Q: What does HSE06+D3 give for SbAlCl6 in C2/m, No. 12?
A: The mean atomic volume is 32.2 Å3/atom.

In experiments on ZnGeN2 (Pna21), the band gap is 3.3 eV (orthorhombic).
Q: What does M06-2X give for beta-NaFeO2-type ZnGeN2?
A: The theoretical bandgap energy is 6.76 eV.

Task: estimate the HSE06 result for FrNa2Ag3Sb2 in R-3m, No. 166.
Answer: E_f -0.35 eV/atom

Task: estimate the RPA@r2SCAN result for Ir2CuAl4 in R-3m.
Answer: E_f -0.71 eV/atom

Q: What does vdW-DF-C09 give for InAlB2P4 in P3m1, No. 156 (-3% biaxial strain in the (0001) plane)?
A: The theoretical bandgap energy is 0.00 eV.

Task: estimate the PET-OMat-S (machine-learned potential) result for ZrCo6Ge4Si2 in P-6m2, No. 187 (+3% biaxial strain in the (0001) plane, other dimensions held).
Answer: strain energy 25.92 meV atom⁻¹ and average in-plane stress (σxx + σyy)/2 (tensile > 0) 9.927 GPa

Task: estimate the r2SCAN result for Sr2FeNbO6 in C2/m, No. 12 (remark: not the ground state).
Answer: maximum site-projected spin moment 4.068 μ_B

Q: What does r2SCAN give for FeMnSe3 in P2_1/m, No. 11?
A: The mean density of states in a window of roughly ±0.2 eV centred on EF is 0.346 states/eV per atom, the spin polarization near EF is 63.85 % and the maximum site-projected spin moment is 3.464 μ_B.

Q: What does HSEsol give for C7H8O2Te in P-1, No. 2 (-1.5% uniaxial strain along [010])?
A: The theoretical bandgap energy is 2.92 eV.

Q: What does PET-OMAD-S (machine-learned potential) give for In2GaAl2Sb5 in I-4m2, No. 119?
A: The bulk elastic modulus is 46 GPa.

Task: estimate the PBEsol result for Cd2WMoN4 in P-6m2, No. 187.
Answer: mean density of states in a window of roughly ±0.2 eV centred on EF 0.137 states/eV per atom

Task: estimate the r2SCAN result for In3GaAl6As6Sb4 in C2, No. 5 (+2% uniaxial strain along [100], other dimensions held).
Answer: theoretical minimum direct energy gap 0.960 eV

Task: estimate the PBEsol result for CuNi2AuIn2 in Cmmm, No. 65.
Answer: mean density of states in a window of roughly ±0.2 eV centred on EF 0.589 states/eV per atom

Q: What does HSE12 give for PbSbSe2I in C2/m, No. 12?
A: The theoretical minimum direct energy gap is 1.733 eV.

Q: What does optPBE-vdW give for C6H3I2NSe3 in P-1, No. 2?
A: The theoretical minimum direct energy gap is 0.478 eV.

Q: What does PBEsol give for GaAl4P4As in R3m, No. 160?
A: The E_f is -0.51 eV/atom.